DFT results

Q: What does DFT (r2SCAN) give for LiAc2IrO6 in R-3?
A: The mean Ir spin magnetic moment including the spin polarization it induces is 2 μ_B.